First-principles data

According to PBEsol+D3(BJ), a (100) slab of ordered InP0.6Sb0.4 [Imm2] (film 8.6 angstroms in thickness) has a calculated minimum direct energy gap of 1.140 eV.
According to DFT-PBE, a (0001) slab of corundum-type In2O3 [R-3c] (film 9.7 angstroms in thickness) has an E_vac − E_VBM of 6.51 eV. In experiments on In2O3 (Ia-3), the ionisation energy is 8.15 eV.
At the DFT-PBE level, antimony replacing silicon in NbTi3Si2Ge2 [Pmmm] (25% Sb substitution) shows a density of states within about 0.4 eV of the Fermi energy of 0.574 states/eV per atom.
According to DFT-HSE06, a neutral Sc-on-In antisite in ScInO3 [P63/mmc] (30-atom cell) has a calculated maximum gap around the Fermi energy of 3.880 eV and a calculated energy gap between occupied and unoccupied states of 3.880 eV.
According to SevenNet-l3i5 (machine-learned potential), a (0001) slab of nickel aluminum germanide Ni9Al2Ge [P-3m1] (film 12.2 angstroms in thickness) has an E_surf of 1.90 J m⁻².
According to DFT-PBEsol, Sr2HfZrO6 [P4/mcc] has a mean atomic volume of 13.6 A^3/atom.
At the rev-vdW-DF2 level, an isolated sheet of ordered WSe1.5Te0.5 [C2/m] (layer count 1) shows a ΔH_f of -0.34 eV atom⁻¹.
According to PBE+D3(BJ), an isolated sheet of indium telluride InTe [R3m] (layer count 1) has an E_vac − E_VBM of 5.47 eV.
At the MACE-MPA-0 (machine-learned potential) level, a (100) slab of LaCuOSe [P4/nmm] (film 8.0 angstroms in thickness) shows an E_surf of 0.71 J m⁻².
At the vdW-DF-cx level, silicon replacing gallium (next to 1 In and 3 Se) in ordered In0.5Ga0.5Se0.75Te0.25 [P3m1] (1 out of 8) (remark: doubtful) shows a total spin magnetic moment of the cell of 0.333 μ_B and a largest on-site spin moment of 0.062 μ_B.
At the HSE06@PBE level, a (001) slab of calcium oxide CaO (film 9.7 angstroms in thickness) shows an E_vac − E_CBM of 1.04 eV. Experimentally, CaO (Fm-3m) has an electron affinity of 0.8 eV (approximate).
According to DFT-PBE, TaSiC2 [P6_3mc] has a density of states within about 0.4 eV of the Fermi energy of 0.336 states/eV per atom.
At the DFT-PBE level, an isolated sheet of niobium tin sulfide NbSnS4 shows a calculated E_gap of 0.00 eV.
At the PBE+D3(BJ) level, a (100) slab of BaZnAsF [P4/nmm] (film 6.3 angstroms in thickness) (remark: doubtful: it includes the strain energy of another functional's geometry) shows an E_surf of 0.83 J m⁻².
According to DFT-PBEsol, Mg4Ag3Au intermetallic [Im-3m] (remark: doubtful) has a density of states within about 0.4 eV of the Fermi energy of 0.320 states/eV per atom.
According to PET-OMat-S (machine-learned potential), a (010) slab of ordered Hf0.5Zr0.5C [Pmmn] (film 7.0 angstroms in thickness) has an E_surf of 1.67 J m⁻².
At the DFT-r2SCAN level, Al5GaP2As3Sb [Cm] shows a lattice parameter a of 14.92 Å, a unit-cell edge length b of 4.011 Å, a cell length c of 9.601 Å and a β (conventional cell) of 105.9 deg.
According to DFT (LDA), a thin film exposing the (11-20) face of PdAu intermetallic (around 8 Å in thickness) has a density of states within about 0.2 eV of the Fermi energy of 0.943 states/eV per atom.
At the optB88-vdW level, Al substituting for Ir in IrTe2 [C2/m] (under +0.75% of biaxial strain in the (11-20) plane, 12.5% Al) shows a density of states within about 0.4 eV of the Fermi energy of 0.546 states/eV per atom.
According to DFT-PBE, a (100) slab of manganese iron germanide MnFeGe2 [P2_1] (film 13.9 angstroms in thickness) has a calculated E_gap of 0.00 eV.
According to PET-MAD-S 1.6 (machine-learned potential), a (110) slab of Ag3Br2I [I4/mmm] (film 11.6 angstroms in thickness) has an E_surf of 0.14 J m⁻².
At the DFT-r2SCAN level, antimony replacing silicon (site 3 of 4) in SiC [Cm] (1 out of 16) shows a lattice parameter a of 11.46 Å, a unit-cell edge length b of 3.112 Å, a cell length c of 5.118 Å, an average of the 4 shortest interatomic distances from the doping site of 2.180 Å and a volume change per atom of 2.628 %.
According to DFT-r2SCAN, the titanium bismuth ruthenium oxide TiBiRu2O6 [R3] has a density ρ of 7.809 g cm⁻³, an average nearest-neighbor distance of 2.017 Å, a lattice parameter a of 5.220 Å, a cell length c of 15.00 Å, an average distance from Bi to its 6 nearest neighbors of 2.399 Å and an average distance from Ti to its 6 nearest neighbors of 2.000 Å.
At the DFT-PBEsol level, ordered Ba0.5Sr0.5TiO3 [P4mm] shows a calculated maximum gap around the Fermi energy of 1.757 eV and a calculated energy gap between occupied and unoccupied states of 1.757 eV. In experiments on Ba0.5Sr0.5TiO3 (alloy, Pm-3m), the optical gap is 3.96 eV (film).